r²SCAN+rVV10 predicts that MoCl5 adsorbed on a full inhibitor layer of butanethiol (bound by BuSH + NH2* → C4H9S* + NH3; 3.4 per nm²) on NH2- and H-passivated Si(100)-(2×1) with one of each on every dimer and the NH2 groups lined up on a single side of the row (1.18 nm² supercell) has a shortest distance from the molecule's Cl to an inhibitor's S of 3.50 Å and a height of the precursor's Mo above the undisturbed layer's top heavy atom of 1.6 Å.